V$_{5}$Cr$_{4}$Ni(101) surface in P4/mmm, 11.3 Å slab / HISS / calculated band-gap energy 0.00 eV
Co3Ni5 in Cmmm, Fe substituting for Ni (site 3 of 3), 1 in 20 / DFT-PBEsol / average DOS within approximately ±0.4 eV of the Fermi level 1.210 states/eV per atom / spin polarization near the Fermi level -67.55 % / net spin magnetization integrated over the cell 34.92 Bohr magnetons / maximum local spin moment 2.568 Bohr magnetons
In$_{2}$Sn$_{3}$S$_{7}$ in P2$_{1}$/m, neutral tin-site vacancy ($\mathrm{V_{Sn}}$) (site 1 of 3), 48 atoms per supercell / DFT-HSE06 / calculated energy gap between occupied and unoccupied states 0.619 eV
D03 Cu$_{3}$Al, zirconium-for-copper substitution ($\mathrm{Zr_{Cu}}$) (next to 8 Cu), sublattice concentration 1/24 / DFT-PBEsol (remark: doubtful) / energy of substitution 1.01 eV
ordered MoSe$_{1.5}$Te$_{0.5}$ in Pm, indium-for-molybdenum substitution ($\mathrm{In_{Mo}}$) (next to 2 Mo, 5 Se and 1 Te), sublattice concentration 1/8 / MS0 (remark: doubtful: it includes the strain energy of another functional's geometry) / energy of substitution 2.31 eV
TlGeVCl$_{6}$ in P312, neutral lithium in an interstitial position ($\mathrm{Li_{i}}$), 27 atoms per supercell / DFT-PBEsol / net spin magnetization integrated over the cell 7 Bohr magnetons / maximum local spin moment 2.048 Bohr magnetons
Cd25Fe2S27 in I4mm, middle pair / r2SCAN+rVV10 (remark: doubtful: it includes the strain energy of another functional's geometry) / pair interaction energy E$_{int}$ (negative values indicate attraction) -0.137 eV
YZr$_{2}$Zn in P4mm / r2SCAN+SOC (remark: doubtful: it includes the strain energy of another functional's geometry) / heat of formation -0.12 eV per atom